DFT results

With PBEsol ΔSCF on HSE06 geometries, we obtain for a Ge atom (bonded to 2 Si at 2.38 to 2.40 Å and 2 Ge at 2.42 to 2.45 Å; 3.8 Å from the defect's centre; 2.1 Å into the Si0.5Ge0.5 from the interface) at a Ge vacancy (charge -1; spin moment 1 μB; 4.9 Å into the Si0.5Ge0.5 from the interface) in a stack of coherent epitaxial Si₀.₅Ge₀.₅ film on Si(001) (remark: atoms' shifts narrowly missed their lab check; one small model of the interface) an initial-state (IS) core-level shift ΔE_IS of Ge 2p, with the mean binding energy inside the defect-free Si₀.₅Ge₀.₅ taken as zero of -0.21 eV and a Ge 2p core-level shift due to final-state screening, measured from the interior average of the Si₀.₅Ge₀.₅ with the defect absent of -0.05 eV.